r2SCAN gives Pt on Ni's site in Ni2Si [Pnma] (the 4c Ni site whose nearest neighbor is Si at 2.32 Å) (remark: not checked against measurements) a formation energy relative to that of Pt's most stable site (extreme Ni-rich limit, where a native defect costs no energy) of 0.00 eV, a formation energy relative to that of Pt's most stable site (extreme Si-rich limit, where a native defect costs no energy) of 0.00 eV and a formation energy relative to that of Pt's most stable site (chemical potentials midway between their two extremes) of 0.00 eV.

PBEsol gives a platinum-on-silicon substitution (Pt_Si) in TiSi2 [Cmcm, #63] (Wyckoff 4c site of Si, shortest interatomic distance 2.38 Å (to Si)) (remark: not checked against measurements) a formation energy relative to that of Pt's most stable site (extreme Ti-rich limit, where a native defect costs no energy) of 0.80 eV, a formation energy relative to that of Pt's most stable site (extreme Si-rich limit, where a native defect costs no energy) of 0.80 eV and a formation energy relative to that of Pt's most stable site (chemical potentials midway between their two extremes) of 0.80 eV.

r2SCAN gives a platinum-on-copper substitution (Pt_Cu) in Al2Cu [I4/mcm, #140] (remark: not checked against measurements) a formation energy relative to that of Pt's most stable site (extreme Cu-rich limit, where a native defect costs no energy) of 0.00 eV, a formation energy relative to that of Pt's most stable site (extreme Al-rich limit, where a native defect costs no energy) of 0.00 eV and a formation energy relative to that of Pt's most stable site (chemical potentials midway between their two extremes) of 0.00 eV.

PBEsol predicts that a platinum-on-silicon substitution (Pt_Si) in CoSi [P213, #198] (remark: not checked against measurements; it's magnetic in only some functionals) has a formation energy relative to that of Pt's most stable site (extreme Co-rich limit, where a native defect costs no energy) of 0.00 eV, a formation energy relative to that of Pt's most stable site (extreme Si-rich limit, where a native defect costs no energy) of 3.60 eV and a formation energy relative to that of Pt's most stable site (chemical potentials midway between their two extremes) of 1.56 eV.

r2SCAN gives Pt on Co's site in CoSi2 [Fm-3m] (remark: not checked against measurements) a formation energy relative to that of Pt's most stable site (extreme Co-rich limit, where a native defect costs no energy) of 0.00 eV, a formation energy relative to that of Pt's most stable site (extreme Si-rich limit, where a native defect costs no energy) of 0.00 eV and a formation energy relative to that of Pt's most stable site (chemical potentials midway between their two extremes) of 0.00 eV.

PBEsol predicts that Pt on Ta's site in TaSi2 [P6222] (remark: not checked against measurements) has a formation energy relative to that of Pt's most stable site (extreme Ta-rich limit, where a native defect costs no energy) of 3.38 eV, a formation energy relative to that of Pt's most stable site (extreme Si-rich limit, where a native defect costs no energy) of 0.00 eV and a formation energy relative to that of Pt's most stable site (chemical potentials midway between their two extremes) of 0.27 eV.

RPBE gives Pt on Ru's site in RuAl [Pm-3m] (remark: not checked against measurements) a formation energy relative to that of Pt's most stable site (extreme Ru-rich limit, where a native defect costs no energy) of 0.00 eV, a formation energy relative to that of Pt's most stable site (extreme Al-rich limit, where a native defect costs no energy) of 0.00 eV and a formation energy relative to that of Pt's most stable site (chemical potentials midway between their two extremes) of 0.00 eV.

r2SCAN predicts that a platinum-on-nickel substitution (Pt_Ni) in AlNi [Pm-3m, #221] (remark: not checked against measurements) has a formation energy relative to that of Pt's most stable site (extreme Ni-rich limit, where a native defect costs no energy) of 0.00 eV, a formation energy relative to that of Pt's most stable site (extreme Al-rich limit, where a native defect costs no energy) of 0.00 eV and a formation energy relative to that of Pt's most stable site (chemical potentials midway between their two extremes) of 0.00 eV.

PBEsol predicts that a platinum-on-silicon substitution (Pt_Si) in RhSi [Pnma, #62] (remark: not checked against measurements) has a formation energy relative to that of Pt's most stable site (extreme Rh-rich limit, where a native defect costs no energy) of 0.00 eV, a formation energy relative to that of Pt's most stable site (extreme Si-rich limit, where a native defect costs no energy) of 5.56 eV and a formation energy relative to that of Pt's most stable site (chemical potentials midway between their two extremes) of 2.54 eV.